Computed values

PET-OMat-S (machine-learned potential) run on orthorhombic GeSc2TeS3 (No. 44), +2.4% biaxial strain in the (001) plane finished: energy relative to the unstrained structure = 9.953 meV per atom, average in-plane stress (σ_xx + σ_yy)/2 (tensile > 0) = 2.740 GPa